Computed values

Calculations on FeO14Sr6Ti3 [No. 99] with r2SCAN+U yield a bulk modulus of 150 GPa. With DFT (r2SCAN), we obtain for Au3Ga2Pd3 [No. 189] a bulk modulus of 155 GPa. Calculations on AsBa2Cu2P [No. 187] with DFT (r2SCAN) yield a bulk modulus of 60 GPa. With DFT (r2SCAN), we obtain for AuRuTa [No. 107] a bulk modulus of 225 GPa.